Computed values

With r2SCAN+rVV10, we obtain for the reaction O-SnCl3* + H2O → O-SnCl2(OH)* + HCl (co-reactant's ligand exchange; following O-H* + SnCl4 → O-SnCl3* + HCl; the grafted Sn is bonded to one O of the surface) on α-cristobalite SiO₂(101) with a single-silanol density of 4.9 nm⁻² (cell area 1.63 nm²) a vacuum-aligned highest occupied eigenvalue of the slab in the final state without any gas-phase product of -8.11 eV, an E_LUMO of the reacted slab vs. vacuum (any gas-phase product removed) of -3.61 eV and a net change over the step in the simulation cell's out-of-plane dipole (positive outwards, initial surface to final surface, any gas-phase product removed) of 0.18 e Å.